{"formula": "TaIr", "sg": "Pmma, no. 51", "xc": "HISS", "DOS within ~0.4 eV of EF [states/eV per atom]": 0.572}
{"formula": "Y6In2CO", "sg": "Fm-3m", "xc": "r2SCAN+rVV10", "DOS within ~0.4 eV of EF [states/eV per atom]": 0.394}
{"formula": "CaNi2O5", "sg": "Pmmn", "xc": "r2SCAN+rVV10", "DOS within ~0.4 eV of EF [states/eV per atom]": 0.237, "spin polarisation in the vicinity of the Fermi level [%]": 26.06, "maximum site-projected spin moment [μB]": 0.843}
{"formula": "Ag4GeSb3", "sg": "Pm-3m, no. 221", "xc": "PBEsol", "DOS within ~0.4 eV of EF [states/eV per atom]": 0.476}
{"formula": "Ta5GaB2", "sg": "Fmmm, no. 69", "case": "N_B, site fraction 1/8", "xc": "r2SCAN", "DOS within ~0.4 eV of EF [states/eV per atom]": 0.389}
{"formula": "LiBa2RuO6", "sg": "Fm-3m, no. 225", "case": "Sr_Ba, site fraction 1/8", "xc": "MS0", "DOS within ~0.4 eV of EF [states/eV per atom]": 0.378, "spin polarisation in the vicinity of the Fermi level [%]": 69.30, "total spin magnetic moment of the cell [μB]": 3.94, "maximum site-projected spin moment [μB]": 0.682}
{"formula": "AgInSbS4", "sg": "Imma, no. 74", "xc": "BEEF-vdW", "DOS within ~0.4 eV of EF [states/eV per atom]": 0.338}
{"formula": "TaMo2BC", "sg": "Pmc21", "xc": "TM", "DOS within ~0.4 eV of EF [states/eV per atom]": 0.512}
{"formula": "LaY5Bi6", "sg": "C2/m, no. 12", "xc": "r2SCAN+SOC", "DOS within ~0.4 eV of EF [states/eV per atom]": 0.163}
{"formula": "ordered Hf0.5Ti0.5VO4", "sg": "Imm2, no. 44", "case": "Va_O (q = 0) (site 4 of 4), calculated in a cell of 36 atoms", "xc": "r2SCAN", "DOS within ~0.4 eV of EF [states/eV per atom]": 0.210, "spin polarisation in the vicinity of the Fermi level [%]": 99.99, "total spin magnetic moment of the cell [μB]": 8, "maximum site-projected spin moment [μB]": 1.267}
{"formula": "Cr2B", "sg": "I4/mcm", "case": "Cl substituting for B, 25% Cl", "xc": "PBEsol+U", "DOS within ~0.4 eV of EF [states/eV per atom]": 0.866}
{"formula": "ordered InTe0.5Se0.5", "sg": "R-3m, no. 166", "xc": "OFR2", "DOS within ~0.4 eV of EF [states/eV per atom]": 0.451}
{"formula": "ScAlGe", "sg": "P4/nmm", "case": "neutral Al-on-Ge antisite, 24-atom cell", "xc": "r2SCAN", "DOS within ~0.4 eV of EF [states/eV per atom]": 0.468}
{"formula": "Ru3P2", "sg": "P-3m1, no. 164", "xc": "r2SCAN", "DOS within ~0.4 eV of EF [states/eV per atom]": 0.522}
{"formula": "La3NiBi", "sg": "R-3m, no. 166", "xc": "PBEsol", "DOS within ~0.4 eV of EF [states/eV per atom]": 1.149}
{"formula": "Pd4Ni4Ge5Si3", "sg": "Pm", "case": "Al substituting for Ni (next to 5 Ge, 3 Ni, 1 Pd and 1 Si), 1 in 8", "xc": "BEEF-vdW", "DOS within ~0.4 eV of EF [states/eV per atom]": 0.328}
{"formula": "ScHf2Mn9", "sg": "C2/m, no. 12", "xc": "r2SCAN", "DOS within ~0.4 eV of EF [states/eV per atom]": 0.834, "spin polarisation in the vicinity of the Fermi level [%]": -40.99, "maximum site-projected spin moment [μB]": 3.603}
{"formula": "Zr2MoAu", "sg": "P4/mmm", "case": "neutral Mo-on-Zr antisite, 32-atom cell", "xc": "PBEsol", "DOS within ~0.4 eV of EF [states/eV per atom]": 0.791}
{"formula": "HfPd2Au", "sg": "P4/mmm, no. 123", "case": "Pd_Hf (q = 0), calculated in a cell of 32 atoms", "xc": "MS-B86bl", "DOS within ~0.4 eV of EF [states/eV per atom]": 0.331}
{"formula": "B2 RuAl", "sg": "Pm-3m", "case": "Mo substituting for Al, 1 in 16", "xc": "HSE06", "DOS within ~0.4 eV of EF [states/eV per atom]": 0.523}
{"formula": "Sr2Pd4Sn3As", "sg": "P-4m2", "case": "neutral Sn-on-Pd antisite (site 1 of 3), 30-atom cell", "xc": "HSE06", "DOS within ~0.4 eV of EF [states/eV per atom]": 0.393}
{"formula": "Ti2Nb2GaC3", "sg": "P63/mmc", "case": "Zr substituting for Ti, 25% Zr", "xc": "r2SCAN", "DOS within ~0.4 eV of EF [states/eV per atom]": 0.424}
{"formula": "MgPt2Al", "sg": "I4/mmm", "xc": "r2SCAN+SOC", "DOS within ~0.4 eV of EF [states/eV per atom]": 0.274}
{"formula": "Ba5Ga5Si", "sg": "P-6m2, no. 187", "case": "Ge_Si, site fraction 1/4", "xc": "r2SCAN", "remark": "doubtful", "DOS within ~0.4 eV of EF [states/eV per atom]": 0.337}
{"formula": "TaSi2C3", "sg": "Cmc21", "xc": "HSE06", "DOS within ~0.4 eV of EF [states/eV per atom]": 0.193}
{"formula": "ScIrRuAs2", "sg": "F222, no. 22", "xc": "rev-vdW-DF2", "DOS within ~0.4 eV of EF [states/eV per atom]": 0.494}
{"formula": "LaGe5", "sg": "Immm", "xc": "HSE06", "DOS within ~0.4 eV of EF [states/eV per atom]": 0.345}
{"formula": "TiCr6P4", "sg": "P-6m2, no. 187", "xc": "BEEF-vdW", "DOS within ~0.4 eV of EF [states/eV per atom]": 1.045}
{"formula": "Nb3Mo9S6AsSe17", "sg": "P31m", "xc": "PBEsol", "DOS within ~0.4 eV of EF [states/eV per atom]": 0.344}
{"formula": "TaW3N4", "sg": "Pmm2", "case": "neutral Ta vacancy, 32-atom cell", "xc": "HSE06", "DOS within ~0.4 eV of EF [states/eV per atom]": 0.323}
{"formula": "AuCu2SbS4", "sg": "Fmm2, no. 42", "xc": "r2SCAN", "DOS within ~0.4 eV of EF [states/eV per atom]": 0.210}
{"formula": "CoCu6Al3", "sg": "P3m1, no. 156", "xc": "LDA", "DOS within ~0.4 eV of EF [states/eV per atom]": 0.460, "spin polarisation in the vicinity of the Fermi level [%]": -26.38, "maximum site-projected spin moment [μB]": 1.042}